Computed values

Calculations on the (0 0 1) surface plane of BiCs$_4$Sb$_3$ (P-1) with r²SCAN yield a surface energy per unit area of 0.13 J m-2.